Relaxed structures from a DFT study of interstitial N near the interface of amorphous Al2O3 on amorphous InGa3Zn2O8

They can include metastable forms and reference structures, such as a clean host or a free molecule. Learned potentials proposed many of the starting structures, and made any amorphous part.

A periodic cell (Al52Ga30In10NO158Zn20, charge +3), relaxed in HSE06:
271
Lattice="11 0 0 0 11 0 0 0 25.3497" pbc="T T T"
O 7.817 9.233 0.222
In 2.299 3.752 0.279
O 0.31 9.969 0.293
Zn 7.199 0.044 0.613
Zn 3.551 0.717 0.681
O 5.624 7.056 0.684
Ga 5.564 5.161 0.803
Ga 3.518 7.287 0.955
Ga 9.576 9.078 0.963
O 5.805 3.136 1.058
O 3.669 5.303 1.198
O 8.136 5.849 1.215
O 1.645 7.833 1.238
O 9.085 3.953 1.279
N 9.109 5.251 1.505
O 10.997 1.187 1.615
In 0.256 6.333 1.554
O 2.92 2.358 1.726
Zn 1.492 9.789 1.832
O 3.329 10.21 1.808
O 8.899 10.483 2.142
O 6.193 0.353 2.237
Zn 10.785 2.914 2.328
O 9.972 7.85 2.391
Ga 6.024 2.118 2.557
O 0.713 4.519 2.561
O 4.022 7.793 2.691
O 5.888 5.4 2.776
Ga 10.193 0.347 3.13
Zn 4.085 4.612 3.085
Ga 5.665 7.234 3.294
O 7.276 8.042 3.252
Ga 2.815 2.069 3.519
O 7.487 2.632 3.534
Ga 3.908 9.973 3.502
O 0.481 10.002 3.57
In 7.275 10.091 3.552
O 4.658 2.7 3.759
Zn 7.168 4.496 3.929
O 1 6.813 3.888
Ga 10.89 8.264 3.942
O 10.127 1.977 4.102
O 2.984 0.453 4.239
Ga 1.264 4.899 4.269
Zn 2.895 7.191 4.262
Zn 8.467 7.191 4.424
O 5.442 9.778 4.455
O 3.11 5.257 4.591
O 1.779 2.984 4.693
O 8.53 5.404 4.848
O 8.756 10.892 4.841
Ga 8.332 1.76 4.977
O 2.962 8.974 4.962
O 5.103 7.221 5.105
Zn 1.677 10.464 5.172
O 9.828 8.155 5.427
Ga 5.351 2.553 5.514
O 6.089 4.216 5.646
O 6.594 1.222 5.725
Zn 10.75 2.861 5.888
O 0.549 4.703 5.975
Ga 4.581 8.829 5.986
Zn 4.861 5.723 6.221
O 8.816 2.801 6.469
In 2.413 3.804 6.703
In 9.241 9.775 6.703
O 0.546 10.278 6.659
O 4.047 2.459 6.769
In 7.825 4.907 6.785
O 4.511 10.486 6.929
Zn 10.864 6.232 6.96
Ga 6.282 10.924 7.05
O 7.18 9.337 7.096
O 1.474 7.12 7.406
O 0.955 2.418 7.526
O 6.253 6.13 7.625
O 3.702 5.109 7.677
O 9.316 5.786 7.828
O 4.246 8.137 7.79
Ga 0.919 8.768 7.798
Zn 1.469 0.541 7.912
O 9.119 0.302 8.158
O 10.158 8.704 8.359
O 6.236 1.168 8.481
Ga 4.559 1.95 8.469
In 8.136 2.148 8.484
Zn 3.01 6.75 8.71
Ga 3.922 9.89 8.665
O 7.17 4.024 8.764
In 6.222 7.925 8.76
O 2.055 9.703 8.827
Ga 5.423 4.905 8.89
O 3.273 0.794 8.957
Ga 0.414 2.749 9.331
O 9.661 3.185 9.568
Zn 8.881 5.052 9.563
O 5.514 9.732 9.637
O 4.589 3.344 9.655
O 0.347 0.907 9.826
O 1.681 3.999 9.801
O 4.843 6.34 9.942
Ga 9.518 7.896 9.864
Ga 9.68 10.986 9.909
O 7.787 7.357 9.96
Zn 2.078 0.162 10.471
Zn 6.351 0.205 10.565
O 8.223 1.014 10.568
O 10.073 6.303 10.57
O 2.106 6.998 10.57
Ga 3.151 3.378 10.823
O 9.852 9.458 10.954
In 0.832 5.458 11.196
O 3.06 9.792 11.326
O 2.495 1.83 11.565
In 9.174 2.562 11.724
Ga 4.479 6.388 11.768
Zn 7.895 6.377 11.778
O 0.002 3.575 11.944
Ga 2.228 8.303 11.906
O 5.354 1.01 12.033
O 3.572 4.709 12.026
O 8.202 4.453 12.067
O 6.108 6.93 12.394
Zn 3.809 0.027 12.627
O 10.354 1.098 12.826
Ga 9.896 9.08 12.822
Ga 1.151 1.54 12.852
O 3.51 7.462 12.976
O 8.504 7.881 12.965
O 0.664 8.318 12.993
O 0.7 5.63 13.295
Ga 6.202 1.862 13.388
O 2.037 0.05 13.509
Ga 6.742 8.261 13.542
O 8.051 2.104 13.592
O 6.013 3.673 13.621
Al 0.084 4.053 13.676
Zn 4.138 4.145 13.762
Al 7.832 4.1 13.786
O 6.511 10.048 13.762
O 1.299 2.856 14.079
Al 0.739 7.048 14.279
O 9.736 10.028 14.391
Ga 9.464 0.938 14.582
O 9.56 4.026 14.552
O 7.52 5.601 14.76
Al 3.764 7.486 14.833
O 4.236 5.698 15.009
O 5.528 1.365 15.088
O 5.8 7.608 15.081
O 3.395 9.296 15.067
Al 2.023 10.455 15.156
O 2.118 6.781 15.279
O 10.344 7.271 15.289
Al 6.482 10.847 15.306
O 3.317 3.425 15.486
Al 5.908 5.778 15.608
Al 8.789 6.483 15.721
O 8.085 0.354 15.889
O 10.559 1.895 15.875
Al 1.464 2.502 15.851
Al 2.581 5.113 15.875
Al 9.972 8.983 15.878
O 2.299 0.947 16.032
O 0.685 9.636 16.039
O 0.872 4.266 16.131
O 8.304 8.217 16.067
Al 4.814 2.69 16.153
Al 9.885 3.563 16.375
O 5.868 4.108 16.455
O 5.768 9.804 16.509
Al 6.628 8.211 16.706
Al 4.101 9.358 16.71
O 8.175 2.844 16.913
O 9.057 5.166 16.906
O 4.11 7.645 16.971
O 6.771 6.36 17.145
Al 7.401 4.386 17.319
Al 8.063 1.192 17.457
O 4.372 1.906 17.629
O 2.71 5.301 17.612
O 2.926 10.17 17.616
O 1.61 2.506 17.804
Al 1.17 9.59 17.781
Al 2.737 0.993 17.901
Al 2.953 6.976 18.118
O 10.369 3.442 18.228
Al 1.255 4.33 18.207
O 1.482 7.929 18.244
O 10.282 9.083 18.159
O 6.63 0.601 18.327
O 6.938 8.525 18.431
O 9.436 0.787 18.497
O 0.967 0.182 18.605
Al 0.002 1.787 18.561
O 0.202 5.706 18.619
Al 7.345 6.827 18.884
Al 9.557 5.03 18.964
Al 10.836 7.412 18.976
O 7.599 4.706 19.052
O 9.073 6.822 19.1
Al 5.19 1.497 19.161
Al 6.477 10.045 19.339
Al 9.537 10.217 19.357
O 3.489 0.875 19.642
O 3.588 6.8 19.735
O 4.847 9.323 19.661
O 1.978 4.227 19.988
O 6.06 6.404 20.03
O 5.989 2.869 20.088
O 8.031 9.998 20.238
O 0.525 1.87 20.288
Al 6.205 4.661 20.398
Al 1.056 0.121 20.483
O 5.782 0.413 20.621
Al 5.001 7.784 20.599
O 2.172 9.704 20.587
O 9.835 4.697 20.744
Al 3.033 5.469 20.715
O 0.251 7.456 20.709
Al 3.849 10.415 20.662
O 10.504 10.304 20.797
Al 1.417 3.041 21.183
O 4.459 4.592 21.339
Al 6.546 1.789 21.415
Al 1.822 8.112 21.516
Al 0.211 5.781 21.552
O 6.347 8.41 21.677
O 8.249 2.148 21.917
Al 8.827 3.905 21.935
O 7.251 4.762 21.909
O 1.974 6.258 21.864
O 3.698 8.204 21.855
Al 7.707 9.407 21.871
O 2.786 2.386 22.151
O 1.104 0.33 22.289
O 0.663 4.061 22.363
O 3.978 10.889 22.501
Al 4.166 3.377 22.575
Al 10.742 10.111 22.586
O 9.21 8.967 22.727
O 5.649 2.399 22.832
O 7.164 10.899 22.899
Al 2.552 0.825 23.025
O 10.288 6.033 23.054
O 0.914 8.777 23.066
Al 6.674 5.741 23.26
Al 8.474 1.077 23.359
Al 4.274 7.841 23.434
O 5.111 6.347 23.456
Al 5.429 10.669 23.491
Al 9.457 7.436 23.608
O 9.271 3.805 23.695
O 10.025 0.416 23.823
Al 0.002 4.341 23.953
O 7.746 6.97 23.99
O 5.43 9.044 24.174
O 3.98 3.414 24.36
O 6.609 4.488 24.617
O 2.969 7.912 24.621
O 2.133 0.73 24.714
Al 5.543 2.517 24.678
O 7.668 1.754 24.84
Al 1.137 8.398 24.807
O 5.223 0.75 24.918
O 0.486 2.783 24.892
Ga 8.116 3.512 25.047
Al 6.664 8.042 24.974
O 10.35 7.729 25.121
Al 0.36 0.941 25.151
O 0.904 5.283 25.192

A periodic cell (Al52Ga30In10NO158Zn20, charge +3), relaxed in HSE06:
271
Lattice="11 0 0 0 11 0 0 0 25.3497" pbc="T T T"
In 2.41 3.859 0.235
O 7.87 9.252 0.22
O 0.335 9.966 0.269
Zn 7.379 0.087 0.699
Zn 3.54 0.738 0.676
O 5.655 7.09 0.688
Ga 5.62 5.196 0.83
Ga 3.56 7.329 0.954
Ga 9.608 9.09 0.968
O 5.817 3.15 1.055
O 9.09 3.986 1.247
O 3.718 5.339 1.196
O 1.673 7.851 1.229
O 8.131 5.88 1.265
N 9.123 5.285 1.482
O 0.043 1.144 1.599
In 0.28 6.368 1.577
O 2.887 2.397 1.689
Zn 0.029 3.006 1.682
Zn 1.483 9.797 1.849
O 3.325 10.212 1.778
O 8.916 10.537 2.149
O 6.207 0.352 2.216
O 9.976 7.882 2.382
O 0.731 4.528 2.504
Ga 6.033 2.115 2.555
O 4.03 7.809 2.701
O 5.904 5.413 2.794
Ga 10.222 0.431 3.129
Zn 4.107 4.623 3.106
Ga 5.664 7.246 3.335
O 7.282 8.044 3.282
Ga 2.801 2.079 3.488
Ga 3.884 9.959 3.483
O 7.482 2.606 3.558
O 0.456 10.009 3.565
In 7.252 10.094 3.568
O 4.647 2.694 3.737
Zn 7.185 4.47 3.942
O 0.958 6.799 3.853
Ga 10.867 8.274 3.954
O 2.949 0.45 4.188
Ga 1.235 4.846 4.236
O 10.098 1.871 4.27
Zn 2.85 7.189 4.251
O 5.408 9.768 4.446
Zn 8.435 7.198 4.494
O 3.078 5.271 4.565
O 1.794 2.99 4.679
O 8.51 5.407 4.875
O 2.925 8.972 4.948
O 8.654 10.817 4.92
Ga 8.317 1.715 5.022
O 5.085 7.221 5.125
Zn 1.651 10.484 5.163
Ga 5.323 2.551 5.508
O 9.844 8.119 5.464
O 6.056 4.215 5.637
O 6.551 1.215 5.738
Zn 10.704 2.848 5.905
O 0.512 4.691 5.945
Ga 4.538 8.827 5.987
Zn 4.836 5.718 6.233
O 8.751 2.808 6.512
In 2.379 3.806 6.692
In 9.205 9.758 6.727
O 0.535 10.276 6.659
O 4.015 2.457 6.761
In 7.798 4.884 6.802
Zn 10.816 6.249 6.89
O 4.478 10.48 6.93
O 7.14 9.316 7.132
Ga 6.253 10.911 7.057
O 1.44 7.111 7.386
O 0.928 2.423 7.529
O 6.226 6.117 7.633
O 3.666 5.105 7.675
O 9.296 5.793 7.821
O 4.212 8.129 7.791
Ga 0.9 8.761 7.789
Zn 1.443 0.54 7.906
O 9.09 0.295 8.172
O 10.141 8.703 8.365
O 6.202 1.157 8.492
Ga 4.525 1.944 8.459
In 8.103 2.143 8.507
Zn 2.973 6.743 8.698
Ga 3.891 9.88 8.67
O 7.149 4.025 8.796
In 6.197 7.921 8.76
O 2.027 9.688 8.838
O 3.237 0.79 8.949
Ga 5.404 4.9 8.904
Ga 0.394 2.749 9.332
O 9.642 3.184 9.578
O 4.564 3.336 9.649
Zn 8.87 5.052 9.552
O 5.479 9.724 9.645
O 0.323 0.908 9.831
O 1.663 3.995 9.808
O 4.825 6.338 9.947
Ga 9.496 7.892 9.863
Ga 9.659 10.984 9.917
O 7.765 7.361 9.965
Zn 2.045 0.151 10.464
Zn 6.325 0.2 10.56
O 8.201 1.012 10.579
O 10.046 6.3 10.58
O 2.082 6.995 10.562
Ga 3.135 3.375 10.825
O 9.838 9.454 10.956
In 0.812 5.457 11.19
O 3.041 9.795 11.327
O 2.489 1.821 11.567
In 9.163 2.562 11.726
Ga 4.48 6.38 11.772
Zn 7.895 6.368 11.777
O 10.997 3.568 11.946
Ga 2.222 8.297 11.896
O 5.347 1.011 12.039
O 3.572 4.701 12.028
O 8.197 4.447 12.083
O 6.107 6.92 12.402
Zn 3.784 0.05 12.611
O 10.347 1.101 12.829
Ga 9.894 9.072 12.818
Ga 1.143 1.543 12.852
O 3.504 7.457 12.971
O 8.506 7.868 12.973
O 0.663 8.313 12.991
O 0.7 5.626 13.291
Ga 6.202 1.855 13.393
O 2.026 0.053 13.513
Ga 6.747 8.257 13.541
O 8.05 2.102 13.604
O 6.011 3.665 13.638
Al 0.083 4.051 13.672
Zn 4.138 4.139 13.762
Al 7.831 4.092 13.797
O 6.529 10.044 13.767
O 1.3 2.858 14.082
Al 0.745 7.043 14.274
O 9.741 10.025 14.385
Ga 9.468 0.936 14.582
O 9.566 4.026 14.56
O 7.524 5.592 14.772
Al 3.766 7.483 14.826
O 4.24 5.696 15.01
O 5.536 1.36 15.097
O 5.807 7.605 15.083
O 3.395 9.291 15.066
Al 2.024 10.453 15.155
O 2.122 6.776 15.278
O 10.352 7.266 15.287
Al 6.492 10.844 15.308
O 3.323 3.421 15.491
Al 5.911 5.777 15.614
Al 8.799 6.478 15.718
O 8.097 0.348 15.893
O 10.567 1.893 15.881
Al 1.472 2.499 15.852
Al 2.591 5.111 15.877
Al 9.977 8.979 15.863
O 2.306 0.943 16.035
O 0.686 9.635 16.041
O 0.882 4.263 16.145
O 8.314 8.212 16.067
Al 4.823 2.689 16.155
Al 9.895 3.562 16.377
O 5.872 4.109 16.467
O 5.775 9.803 16.51
Al 6.636 8.211 16.703
Al 4.107 9.355 16.704
O 8.184 2.845 16.912
O 9.069 5.167 16.912
O 4.121 7.643 16.972
O 6.781 6.36 17.152
Al 7.412 4.387 17.32
Al 8.077 1.193 17.456
O 4.381 1.905 17.633
O 2.722 5.299 17.616
O 2.936 10.165 17.618
O 1.621 2.503 17.809
Al 1.177 9.587 17.781
Al 2.748 0.989 17.901
Al 2.963 6.977 18.116
O 10.379 3.441 18.233
Al 1.261 4.329 18.2
O 1.492 7.926 18.243
O 10.296 9.079 18.173
O 6.644 0.602 18.327
O 6.96 8.53 18.427
O 9.446 0.787 18.501
O 0.979 0.18 18.605
Al 0.014 1.786 18.562
O 0.213 5.706 18.622
Al 7.361 6.834 18.881
Al 9.57 5.029 18.965
Al 10.848 7.412 18.978
O 7.619 4.697 19.056
O 9.086 6.819 19.113
Al 5.203 1.496 19.161
Al 6.494 10.047 19.333
Al 9.548 10.216 19.359
O 3.502 0.869 19.645
O 3.598 6.806 19.735
O 4.871 9.318 19.665
O 1.979 4.232 19.995
O 6.075 6.402 20.019
O 6.007 2.865 20.092
O 8.042 9.999 20.244
O 0.539 1.869 20.291
Al 6.227 4.661 20.391
Al 1.076 0.119 20.475
O 5.797 0.411 20.619
Al 5.021 7.779 20.598
O 2.191 9.7 20.585
Al 3.048 5.469 20.706
O 0.273 7.452 20.711
Al 3.869 10.408 20.662
O 9.865 4.692 20.752
O 10.522 10.304 20.794
Al 1.43 3.039 21.184
O 4.481 4.598 21.316
Al 6.568 1.78 21.413
Al 0.236 5.778 21.543
Al 1.847 8.107 21.511
O 6.372 8.384 21.686
O 8.27 2.147 21.917
Al 8.839 3.903 21.929
O 7.27 4.771 21.909
O 1.995 6.251 21.867
O 3.72 8.206 21.852
Al 7.717 9.403 21.875
O 2.815 2.384 22.135
O 1.125 0.326 22.283
O 0.693 4.042 22.392
Al 4.2 3.376 22.539
O 4.003 10.884 22.501
Al 10.764 10.101 22.573
O 9.229 8.97 22.725
O 5.682 2.41 22.831
O 7.177 10.906 22.897
Al 2.579 0.824 23.006
O 10.32 6.037 23.058
O 0.935 8.77 23.061
Al 6.696 5.762 23.256
Al 8.492 1.072 23.355
Al 4.313 7.858 23.429
O 5.129 6.354 23.453
Al 5.445 10.694 23.518
Al 9.485 7.444 23.612
O 9.288 3.816 23.688
O 10.049 0.416 23.814
Al 0.003 4.398 23.948
O 7.773 6.983 23.999
O 5.464 9.06 24.176
O 4.01 3.456 24.319
O 6.633 4.515 24.624
O 3.003 7.928 24.614
O 2.131 0.775 24.689
Al 5.541 2.535 24.679
Al 1.169 8.392 24.8
O 5.186 0.795 24.904
O 7.714 1.747 24.852
O 0.438 2.818 25.011
Ga 8.123 3.519 25.03
Al 6.702 8.072 24.984
Al 0.374 0.878 25.131
O 10.381 7.726 25.122
O 0.942 5.307 25.181

A periodic cell (Al52Ga30In10NO158Zn20, charge +2, net moment 1 μB), relaxed in HSE06:
271
Lattice="11 0 0 0 11 0 0 0 25.3497" pbc="T T T"
In 2.432 3.869 0.324
O 7.843 9.28 0.254
O 0.35 10.015 0.29
Zn 7.104 0.067 0.534
Zn 3.575 0.739 0.653
O 5.674 7.11 0.729
N 9.094 5.778 0.804
Ga 5.517 5.147 0.882
Ga 3.557 7.335 0.927
Ga 9.61 9.142 0.998
O 5.791 3.091 1.099
O 3.683 5.43 1.071
O 1.67 7.883 1.213
O 8.21 6.322 1.287
O 8.9 3.772 1.527
In 0.326 6.355 1.535
O 0.119 1.199 1.638
Zn 10.755 3.076 1.637
O 2.955 2.345 1.664
O 3.379 10.189 1.736
Zn 1.53 9.83 1.848
O 6.192 0.305 2.206
O 8.989 10.515 2.209
O 10.016 7.858 2.411
O 0.716 4.518 2.463
Ga 6.01 2.061 2.584
O 6.066 5.357 2.742
O 4.071 7.82 2.682
Ga 10.3 0.443 3.116
Zn 7.953 4.258 3.212
Ga 5.733 7.203 3.199
O 7.313 8.059 3.247
Ga 2.832 2.077 3.448
Ga 3.931 9.944 3.449
In 7.299 10.089 3.524
O 0.512 9.999 3.575
O 7.404 2.471 3.701
O 4.677 2.561 3.834
O 1.064 6.785 3.823
Zn 4.767 4.582 3.924
Ga 10.973 8.256 3.949
O 2.95 0.424 4.132
Ga 1.319 4.823 4.166
Zn 2.955 7.153 4.217
O 10.09 1.818 4.317
Zn 8.572 7.115 4.258
O 5.449 9.821 4.45
O 1.82 2.979 4.637
O 8.537 5.311 4.643
O 3.135 5.241 4.683
O 2.978 8.951 4.934
O 5.142 7.201 5.048
O 8.624 10.743 4.99
Ga 8.337 1.626 5.103
Zn 1.712 10.461 5.169
O 9.903 8.024 5.435
Ga 5.375 2.453 5.595
O 5.879 4.224 5.626
Zn 10.711 2.895 5.87
O 0.539 4.704 5.87
Ga 4.612 8.834 5.931
O 6.628 1.201 5.973
Zn 4.776 5.882 6.36
O 8.764 2.828 6.506
In 2.413 3.825 6.627
In 7.72 4.849 6.555
Zn 10.767 6.282 6.73
In 9.174 9.66 6.717
O 0.586 10.254 6.667
O 4.002 2.411 6.794
O 4.51 10.447 6.953
O 7.129 9.232 7.202
Ga 6.283 10.847 7.214
O 1.393 7.066 7.407
O 0.937 2.446 7.494
O 9.203 5.778 7.591
O 6.248 6.087 7.63
O 3.653 5.084 7.737
O 4.221 8.065 7.732
Ga 0.904 8.735 7.787
Zn 1.445 0.556 7.865
O 9.008 0.256 8.147
O 10.136 8.7 8.36
Ga 4.483 1.906 8.493
In 8.077 2.146 8.478
O 6.163 1.119 8.624
Ga 3.873 9.809 8.647
O 7.12 3.996 8.735
Zn 2.926 6.717 8.708
In 6.188 7.866 8.774
O 3.184 0.738 8.928
Ga 5.399 4.855 8.891
O 2.037 9.582 8.892
Ga 0.374 2.75 9.28
Zn 8.846 5.09 9.339
O 9.629 3.203 9.544
O 5.452 9.675 9.647
O 4.546 3.3 9.678
O 0.298 0.894 9.772
O 1.645 3.966 9.825
O 4.849 6.306 9.949
Ga 9.499 7.887 9.864
Ga 9.628 10.981 9.884
O 7.782 7.3 9.954
Zn 1.998 0.103 10.437
O 10.076 6.25 10.432
Zn 6.286 0.202 10.557
O 8.201 1.013 10.58
O 2.113 6.954 10.597
Ga 3.112 3.354 10.839
O 9.822 9.45 10.943
In 0.788 5.431 11.176
O 3.008 9.798 11.361
O 2.467 1.786 11.566
In 9.14 2.581 11.7
Zn 7.857 6.331 11.752
Ga 4.454 6.368 11.764
Ga 2.216 8.285 11.909
O 10.976 3.556 11.96
O 3.558 4.683 12.039
O 5.33 1.002 12.057
O 8.18 4.443 12.114
O 6.085 6.917 12.397
Zn 3.731 0.09 12.606
O 10.32 1.103 12.824
Ga 9.871 9.07 12.808
Ga 1.112 1.543 12.852
O 8.494 7.852 12.946
O 3.496 7.448 12.985
O 0.64 8.306 12.982
O 0.663 5.626 13.279
Ga 6.19 1.849 13.406
O 1.989 0.059 13.537
Ga 6.736 8.242 13.539
O 8.036 2.102 13.613
O 5.995 3.658 13.663
Al 0.062 4.048 13.682
Zn 4.125 4.142 13.774
Al 7.817 4.086 13.82
O 6.544 10.032 13.78
O 1.289 2.86 14.082
Al 0.725 7.038 14.265
O 9.721 10.023 14.375
Ga 9.449 0.944 14.577
O 9.549 4.031 14.577
O 7.507 5.593 14.786
Al 3.751 7.484 14.838
O 4.225 5.696 15.026
O 5.526 1.353 15.111
O 5.797 7.603 15.091
O 3.377 9.291 15.081
Al 2.009 10.457 15.175
O 2.101 6.771 15.271
O 10.334 7.267 15.28
Al 6.486 10.836 15.317
O 3.309 3.422 15.5
Al 5.896 5.778 15.631
Al 8.786 6.476 15.728
Al 9.961 8.982 15.847
O 8.089 0.35 15.901
O 10.551 1.901 15.881
Al 1.455 2.506 15.855
Al 2.57 5.112 15.884
O 2.29 0.952 16.046
O 0.863 4.27 16.137
O 8.305 8.213 16.08
O 0.661 9.641 16.053
Al 4.812 2.69 16.164
Al 9.881 3.57 16.391
O 5.859 4.111 16.483
O 5.761 9.798 16.517
Al 6.625 8.21 16.72
Al 4.093 9.356 16.721
O 8.169 2.853 16.929
O 9.053 5.174 16.925
O 4.099 7.641 16.975
O 6.761 6.364 17.169
Al 7.396 4.395 17.345
Al 8.062 1.198 17.465
O 4.368 1.911 17.642
O 2.701 5.304 17.62
O 2.912 10.172 17.617
O 1.607 2.518 17.812
Al 1.155 9.592 17.797
Al 2.732 0.999 17.909
Al 2.95 6.976 18.129
O 10.367 3.455 18.245
Al 1.251 4.339 18.226
O 10.296 9.09 18.204
O 6.628 0.607 18.329
O 1.482 7.93 18.254
O 6.937 8.529 18.445
O 9.442 0.804 18.5
O 0.967 0.196 18.611
Al 0.004 1.802 18.572
O 0.199 5.715 18.64
Al 7.348 6.834 18.905
Al 9.556 5.04 18.995
Al 10.835 7.423 18.998
O 7.604 4.723 19.077
O 9.076 6.833 19.122
Al 5.193 1.508 19.173
Al 6.476 10.05 19.357
Al 9.551 10.242 19.367
O 4.829 9.337 19.631
O 3.484 0.882 19.651
O 3.602 6.798 19.738
O 1.978 4.245 20.009
O 6.002 2.882 20.095
O 6.077 6.424 20.068
O 8.045 10.03 20.23
O 0.539 1.893 20.293
Al 6.214 4.678 20.445
Al 1.067 0.143 20.485
O 5.793 0.423 20.62
Al 5.006 7.808 20.592
O 2.165 9.711 20.586
Al 3.046 5.479 20.735
O 0.254 7.466 20.729
Al 3.842 10.413 20.656
O 9.838 4.715 20.777
O 10.51 10.342 20.809
Al 1.423 3.057 21.205
Al 6.581 1.795 21.413
O 4.472 4.603 21.352
Al 1.823 8.127 21.531
Al 0.216 5.791 21.573
O 6.331 8.518 21.636
O 3.706 8.219 21.847
O 8.281 2.179 21.905
O 1.98 6.27 21.878
Al 7.725 9.457 21.869
Al 8.837 3.933 21.992
O 7.255 4.779 21.963
O 2.809 2.414 22.155
O 1.12 0.362 22.285
O 0.66 4.055 22.399
O 3.985 10.898 22.484
Al 4.206 3.381 22.592
Al 10.748 10.153 22.593
O 9.224 9.008 22.719
O 5.688 2.408 22.824
O 7.196 10.95 22.884
Al 2.575 0.851 23.012
O 10.289 6.054 23.073
O 0.921 8.812 23.062
Al 6.702 5.736 23.349
Al 8.492 1.155 23.378
Al 4.308 7.872 23.427
Al 5.454 10.686 23.447
O 5.144 6.379 23.453
Al 9.475 7.482 23.605
O 10.04 0.463 23.836
O 9.276 3.799 23.75
Al -0.001 4.383 23.982
O 7.758 7.037 23.97
O 5.477 9.071 24.152
O 4.052 3.412 24.366
O 3 8 24.599
O 2.143 0.784 24.688
Al 5.645 2.521 24.693
O 6.672 4.541 24.74
O 7.624 1.821 24.817
Al 1.171 8.453 24.806
O 5.256 0.743 24.889
O 0.429 2.832 25.027
Al 6.691 8.082 24.997
O 0.98 5.316 25.15
O 10.365 7.812 25.11
Al 0.396 0.924 25.169
Ga 8.204 3.556 25.226
